Simulation summary

transition-state theory on ωB97M-V//PBE0-D3(BJ) gives the gas-phase reaction Ti(NHtBu)4 → Ti(NH2)(NHtBu)3 + Me2C=CH2 (remark: not checked against measurements) a log10 of the high-pressure rate constant in s⁻¹ (200 °C) of -17.3, a log10 of the high-pressure rate constant in s⁻¹ (300 °C) of -12.0 and a log10 of the high-pressure rate constant in s⁻¹ (400 °C) of -8.2.
rev-vdW-DF2 gives the reaction Ru(CH2CHCHCH2)(PhEt)* → Ru(PhEt)* + CH2CHCHCH2* on Ru(0001) precovered with 0.6 PhEt per nm² (1.59 nm² cell, PhEt: ethylbenzene) (remark: DFT didn't follow the whole path) a Ru-C distance in the transition state (breaking bond) of 3.00 Å, a magnitude of the transition state's imaginary frequency (rigid slab) of 70 cm-1, a net Bader charge on the adsorbate in the transition state of -0.65 e and a zero-point correction to the forward barrier of -0.09 eV.
r2SCAN gives a Zn atom (bonded to 4 O; 3.38 Å from the defect) at interstitial H (charge -1; as a hydroxyl; nearest metals Zn at 2.3 Å, In at 2.5 Å, In at 2.6 Å, In at 2.8 Å and In at 2.8 Å) in a-In-Zn-O (cation ratio In:Zn = 1:1) (remark: such values missed their lab check; a learned potential made the glass; metals trap two of the electrons, and in HSE06 such forms are almost never as stable as charge +1; includes a lasting rearrangement of the glass) a quadrupole coupling C_Q of ⁶⁷Zn of 27.2 MHz and a field-gradient asymmetry η of 0.40.
HSE06 ΔSCF predicts that an O atom (bonded to 1 Zn at 1.89 Å, 1 Mg at 1.98 Å and 1 In at 2.05 Å; bonded to the added Mg; 2.1 Å into the amorphous InGaZnO4 from the interface) at Mg on Ga's site with added H (charge 0; 4.3 Å into the amorphous InGaZnO4 from the interface) in a stack of simulation model 2 of a non-crystalline SiO$_2$ layer over non-crystalline InGaZnO$_4$ (remark: atoms' shifts narrowly missed their lab check; one small model of the interface) has a core-level O 1s binding-energy shift (relative to the same atom without the defect) of -0.87 eV.
PBEsol ΔSCF on HSE06 geometries predicts that an added Al atom (bonded to 5 O at 1.78 to 2.03 Å; 2.3 Å into the amorphous InGaZn4O7 from the interface) at Al on Zn's site with added H (charge +2; 2.2 Å into the amorphous InGaZn4O7 from the interface) in a stack of non-crystalline Al$_2$O$_3$ layer over a non-crystalline InGaZn$_4$O$_7$ underlayer (remark: atoms' shifts narrowly missed their lab check; one small model of the interface; includes a wider rearrangement of the stack; the frozen core made Al's shifts 12% off in test molecules; includes this model's interface dipole) has a core-level Al 2p binding-energy shift (relative to the mean line inside the amorphous Al2O3 without the defect) of 0.37 eV, an initial-state part of the Al 2p shift (relative to the mean line inside the amorphous Al2O3 without the defect) of 0.78 eV and a final-state (screening) part of the Al 2p shift (relative to the mean line inside the amorphous Al2O3 without the defect) of -0.41 eV.
PBEsol predicts that Ca3TlN (Pm-3m) (r2SCAN structure) has a product ρλ of resistivity and mean free path (constant mean free path) of 17.5 ×10⁻¹⁶ Ω m².
r2SCAN on r2SCAN+rVV10 geometries predicts that a C atom (bonded to H, O and 2 C) of intact adsorbed AlMe2(OiPr) on hydroxylated α-Al$_2$O$_3$ (0001) facet with bridge-bonded OH at a surface concentration of 15.3/nm² (coverage 0.73 per nm²) has a Bader charge of C (ground state) of 0.60 e, a Bader charge of C (with the core hole, counting its charge) of -0.53 e and an adsorbate's gain of Bader electrons with the core hole (which overstates the charge transfer) of 0.09.
rev-vdW-DF2 gives dissociation of adsorbed NH$_2$ into NH* and H* on Al-terminated Al$_3$Ti(110) (remark: this method missed its lab check) an activation barrier from the adsorbed reactant of 0.87 eV.
rev-vdW-DF2//r2SCAN+rVV10 gives the reaction Si-H* + MoO2Cl2 → Si-Cl* + MoHO2Cl at a full inhibitor layer of butylphosphonic acid (bound by BuPO3H2 + H* → PC4H10O3* + H2; 5.1 per nm²), less one molecule per cell, on dimerized Si(100)-(2×1) surface saturated with one H atom per dimer atom (1.18 nm² cell) (remark: not checked against measurements; from a constrained structure, not a true saddle) a transition-state energy (relative to the separated reactants) of 0.88 eV, an activation barrier (from the adsorbed state) of 1.58 eV and a shift of the transition-state energy by the inhibitor (inhibited less uninhibited surface, each at its best site) of 0.33 eV.
transition-state theory on optB88-vdW//r2SCAN+rVV10 predicts that MoO2Cl2 adsorbed on a full inhibitor layer of acetylacetone (enol) (bound by Hacac + OH* → C5H7O2* + H2O; 2.0 per nm²), less one molecule per cell, on amorphous TiO2 with 4.1 OH per nm² (1.46 nm² cell) (remark: not checked against measurements; a better pose may have been missed; one patch of a glass that a learned potential made; with estimated vibrations) has a Arrhenius activation energy of molecular desorption (400 °C) of 1.06 eV, a log10 of the rate constant of molecular desorption in s⁻¹ (250 °C) of 6.9, a log10 of the rate constant of molecular desorption in s⁻¹ (400 °C) of 9.2 and a log10 of the rate constant of molecular desorption in s⁻¹ (550 °C) of 10.6.
DD-PBE0 on HSE06 geometries predicts that an O-on-C substitution in β-SiC (3C polytype, charge +1, spin 1/2, about Td symmetry, nucleus: Si with 4 C at 1.87 to 1.89 Å, 3.09 Å from the atom with the most spin, mean of 12 alike) (remark: the cell is far too small for this state; the isotropic part lacks core polarization) has an isotropic ²⁹Si hyperfine coupling a of -0.61 MHz and an axial ²⁹Si hyperfine coupling b (A∥ = a + 2b) of -0.68 MHz.
r2SCAN+rVV10//rev-vdW-DF2 gives the reaction TiCpCl3* → Ti(cyclo[CCHCHCHCH])Cl3* + H* on Si-terminated C49-TiSi2(021) (axes a < c < b) (remark: the same calculation in rev-vdW-DF2 missed its lab check; further bonds break past the saddle) an activation barrier from the adsorbed reactant of 1.05 eV and an energy of the transition state relative to the gas-phase reactant of 0.31 eV.
r2SCAN predicts that Be-substituted polar orthorhombic HfO$_2$ with Be on 3.12% of cation sites and 1.56% of the O sites vacant to compensate it (stress-free, one quasi-random Hf31BeO63 cell, uniform polarization reversal with oxygen crossing the cation planes, through Pbcm) (remark: not checked against measurements) has a switching barrier of 184.3 meV per formula unit, an energy of the reversed state relative to the start, with the dopants left in place of 15.7 meV per formula unit and a spontaneous polarization (half the charge switched along c) of 71.5 μC/cm².
rev-vdW-DF2//r2SCAN+rVV10 gives the reaction O(g) → O(surface) on O-covered Al(111) at a coverage of 14.5 O atoms/nm², starting from the clean surface (0.83 nm² cell) (remark: r2SCAN+rVV10 missed its lab check) a mean reaction energy (from zero up to this coverage) of -7.93 eV.
PBEsol predicts that (Zn, Zr)-codoped w-AlN with Zn on 8.33% and Zr on 8.33% of cation sites ((0001) film at +2% biaxial strain, one quasi-random Al40Zn4Zr4N48 cell) (remark: not checked against measurements) has a static permittivity perpendicular to c (at fixed strain) of 9.76 and a static permittivity along c (at fixed strain) of 13.39.
ωB97M-V//ωB97X-D3(BJ) gives MoCl$_4$(NH$_2$) → MoCl$_4$ + NH$_2$ (gas phase) (remark: not checked against measurements) a bond dissociation energy at 0 K of 2.04 eV.